First-principles data

transition-state theory on HSE06-D3(BJ)//r²SCAN+rVV10 predicts that the etch step (*O)3Si(OH) + HF(g) → (*O)3SiF + H2O(g) (HF replacing OH) on amorphous SiO2 with 4.1 OH per nm² (at a site where one Si atom starts bonded to O at 1.59, O at 1.61, O at 1.64, O at 1.65 Å, 1.45 nm² cell) (remark: r2SCAN+rVV10 missed its lab check on barriers; a lower path may exist; one patch of a glass that a learned potential made; one site of one small amorphous model; the surface is metastable, as it has a lower form) has a log10(rate/s⁻¹) per free site, from the gas at 1 Torr and 250 °C of -5.8, a log10(rate/s⁻¹) per free site, from the gas at 1 Torr and 600 °C of -2.5, a lg(k/s⁻¹) at 25 °C, reactant already adsorbed of -12.5, a lg(k/s⁻¹) at 250 °C, reactant already adsorbed of -1.7 and a lg(k/s⁻¹) at 600 °C, reactant already adsorbed of 4.1.
transition-state theory on rev-vdW-DF2//r²SCAN+rVV10 gives the etch step (*Si)(*SiH)2SiF + HF(g) → (*Si)(*SiH)SiF2 + *SiH2 (HF breaking the Si-Si chain bond) on H/Si(110) at a coverage of one H on every top-layer Si atom (supercell cross-section 1.25 nm²) (remark: r2SCAN+rVV10 missed its lab check on barriers) a log10(r/s⁻¹) for barrier crossing per vacant site from the gas at 1 Torr and 25 °C of -20.6, a log10(r/s⁻¹) for barrier crossing per vacant site from the gas at 1 Torr and 250 °C of -10.4, a log10(r/s⁻¹) for barrier crossing per vacant site from the gas at 1 Torr and 600 °C of -4.9, a log10 of the rate constant in s⁻¹ for passage from the adsorbed state through the TS at 25 °C of -15.4 and a log10 of the rate constant in s⁻¹ for passage from the adsorbed state through the TS at 250 °C of -3.7.